Calculated properties

Q: What does r2SCAN+rVV10 give for akimotoite (MgSiO3) (R-3)?
A: The frequency of the lowest Γ-point optical mode (negative values denote imaginary frequencies) is 293.5 cm-1.

Task: estimate the DFT-r2SCAN result for ordered W$_{0.5}$Mo$_{0.5}$N (#44) ((010) in-plane biaxial strain of +0.8%).
Answer: distance from molybdenum to the furthest atom in its first coordination sphere 2.224 angstrom and out-of-plane strain normal to (010) -0.503 %